Computed values

Ga3GeLa2 (Pmm2, #25)
functional: DFT (r2SCAN)
width of hyperbolic range: 0.00 eV
mean interband ε2 from 800 to 2500 nm: 18

CaCu9Sn2 (P4/mbm)
functional: DFT (r2SCAN)
width of hyperbolic range: 0.00 eV
mean interband ε2 from 800 to 2500 nm: 60

Y3Ag2In9 (Immm)
functional: DFT (r2SCAN)
width of hyperbolic range: 0.00 eV
mean interband ε2 from 800 to 2500 nm: 44

Ba2Al (I4/mmm)
functional: r2SCAN+rVV10
width of hyperbolic range: 0.00 eV
mean interband ε2 from 800 to 2500 nm: 25

CSbZr2 (P63/mmc, #194)
functional: DFT (r2SCAN)
width of hyperbolic range: 0.00 eV
mean interband ε2 from 800 to 2500 nm: 29

Sc4ZnGa (P21/m)
functional: DFT (r2SCAN)
width of hyperbolic range: 0.00 eV
mean interband ε2 from 800 to 2500 nm: 33

AuNi4Zn3 (Pmma, #51)
functional: DFT (r2SCAN)
width of hyperbolic range: 0.00 eV
mean interband ε2 from 800 to 2500 nm: 39

CoFe8 (I4/mmm, #139)
functional: DFT (r2SCAN)
width of hyperbolic range: 0.00 eV
mean interband ε2 from 800 to 2500 nm: 19

AuCuTe2 (C2/m, #12)
functional: r2SCAN+rVV10
width of hyperbolic range: 0.00 eV
mean interband ε2 from 800 to 2500 nm: 23

Al3Ca2Cu7 (P2/m, #10)
functional: DFT (r2SCAN)
width of hyperbolic range: 0.00 eV
mean interband ε2 from 800 to 2500 nm: 36

Sc2Co3Ru (P63/mmc)
functional: DFT (r2SCAN)
width of hyperbolic range: 0.00 eV
mean interband ε2 from 800 to 2500 nm: 52

SrMgZn (P21/c)
functional: DFT (r2SCAN)
width of hyperbolic range: 0.00 eV
mean interband ε2 from 800 to 2500 nm: 44

Al4Au4Pd5 (I4/m, #87)
functional: DFT (r2SCAN)
width of hyperbolic range: 0.00 eV
mean interband ε2 from 800 to 2500 nm: 44

BaCaPd2Zn2 (P-3m1)
functional: DFT (r2SCAN)
width of hyperbolic range: 0.00 eV
mean interband ε2 from 800 to 2500 nm: 27

Mo2Pd6Pt (C2/m, #12)
functional: DFT (r2SCAN)
width of hyperbolic range: 0.00 eV
mean interband ε2 from 800 to 2500 nm: 69

CaAu2 (P6/mmm)
functional: DFT (r2SCAN)
width of hyperbolic range: 0.48 eV
mean interband ε2 from 800 to 2500 nm: 5.3

Cu2Ir7La3 (R-3m, #166)
functional: DFT (r2SCAN)
width of hyperbolic range: 0.00 eV
mean interband ε2 from 800 to 2500 nm: 59

In3La2Mg6 (P-62m, #189)
functional: DFT (r2SCAN)
width of hyperbolic range: 0.00 eV
mean interband ε2 from 800 to 2500 nm: 37

ordered PdSn0.5Ge0.5 (P21/m, #11)
functional: DFT (r2SCAN)
width of hyperbolic range: 0.00 eV
mean interband ε2 from 800 to 2500 nm: 32

CaMg2Cu2Sn2 (R-3m)
functional: DFT (r2SCAN)
width of hyperbolic range: 0.03 eV
mean interband ε2 from 800 to 2500 nm: 5.4

GaLa2Pt2 (Cmmm, #65)
functional: DFT (r2SCAN)
width of hyperbolic range: 0.00 eV
mean interband ε2 from 800 to 2500 nm: 30

Nb2V4W5 (P-1)
functional: DFT (r2SCAN)
width of hyperbolic range: 0.00 eV
mean interband ε2 from 800 to 2500 nm: 44

Sr3Mg2Pd4 (C2/m)
functional: DFT (r2SCAN)
width of hyperbolic range: 0.00 eV
mean interband ε2 from 800 to 2500 nm: 27

NbTa6W (Cmmm, #65)
functional: DFT (r2SCAN)
width of hyperbolic range: 0.00 eV
mean interband ε2 from 800 to 2500 nm: 12

AlAuY2 (P4/mmm, #123)
functional: DFT (r2SCAN)
width of hyperbolic range: 0.00 eV
mean interband ε2 from 800 to 2500 nm: 25

Pt5Sn2 (P4/mmm, #123)
functional: DFT (r2SCAN)
width of hyperbolic range: 0.00 eV
mean interband ε2 from 800 to 2500 nm: 46

OP3Ti5 (P63/mcm, #193)
functional: DFT (r2SCAN)
width of hyperbolic range: 0.00 eV
mean interband ε2 from 800 to 2500 nm: 48

URh6In (P4/mmm)
functional: DFT (r2SCAN)
width of hyperbolic range: 0.00 eV
mean interband ε2 from 800 to 2500 nm: 59

Hf2N (R-3m, #166)
functional: DFT (r2SCAN)
width of hyperbolic range: 0.00 eV
mean interband ε2 from 800 to 2500 nm: 27

AuCa2Pd4Sn3 (P-4m2, #115)
functional: DFT (r2SCAN)
width of hyperbolic range: 0.00 eV
mean interband ε2 from 800 to 2500 nm: 36

Mg8YZn4 (I4/mmm, #139)
functional: DFT (r2SCAN)
width of hyperbolic range: 0.00 eV
mean interband ε2 from 800 to 2500 nm: 61

AlNi5P2 (Immm, #71)
functional: DFT (r2SCAN)
width of hyperbolic range: 0.00 eV
mean interband ε2 from 800 to 2500 nm: 38